DFT results

Ga2IrRuLa (space group I-4m2, tetragonal) was studied in r²SCAN, where its modulus of the ruthenium nuclear quadrupole coupling e²Qq/h equals 98.2 MHz, its highest zero-field quadrupole resonance frequency of the Ru nuclei equals 29.5 MHz, its gallium electric field gradient (Vzz) equals 2.35 ×10²¹ V/m², its EFG asymmetry parameter η at the Ga site equals 0.07, its modulus of the gallium nuclear quadrupole coupling e²Qq/h equals 9.73 MHz and its highest zero-field quadrupole resonance frequency of the Ga nuclei equals 4.87 MHz.